Simulation summary

At the transition-state theory on optB88-vdW//r2SCAN+rVV10 level, the reaction O-H* + Hf(NMe2)4 → O-Hf(NMe2)3* + HNMe2 (Hf(NMe2)4 = tetrakis(dimethylamido)hafnium) at a full inhibitor layer of benzoic acid (bound by PhCOOH + OH* → C7H5O2* + H2O; 5.0 per nm²), less one molecule per cell, on OH-terminated amorphous HfO2 (6.7 OH nm⁻²) (1.19 nm² cell, gas at 10 Pa) (remark: not checked against measurements; a higher saddle may lie on the way; a surface atom is drawn up, over an unknown barrier; an unconfirmed saddle; includes a rearrangement of the surface; one patch of a glass that a learned potential made; other bonds change too; the inhibitors move aside, over an unknown barrier; with estimated vibrations) shows a common logarithm of the net per-site reaction rate in s⁻¹ at 150 °C, competition from other reactions ignored of -26.6, a common logarithm of the net per-site reaction rate in s⁻¹ at 250 °C, competition from other reactions ignored of -22.5 and a common logarithm of the net per-site reaction rate in s⁻¹ at 350 °C, competition from other reactions ignored of -19.7.

According to transition-state theory on r2SCAN+rVV10, the reaction [C7H8N]* + HfCl4 → Cl* + [C7H8N]HfCl3 at a full inhibitor layer of p-toluidine (bound by toluidine → C7H8N* + ½ H2; 4.0 per nm²) on clean (111) facet of Cu (1.48 nm² cell, gas at 10 Pa) (remark: not checked against measurements; from a constrained structure, not a true saddle; the separated products may be too high; the top may be a constrained point on the way into the layer; with estimated vibrations) has a common logarithm of the net per-site reaction rate in s⁻¹ at 150 °C, competition from other reactions ignored of -6.8, a common logarithm of the net per-site reaction rate in s⁻¹ at 250 °C, competition from other reactions ignored of -5.6 and a common logarithm of the net per-site reaction rate in s⁻¹ at 350 °C, competition from other reactions ignored of -4.8.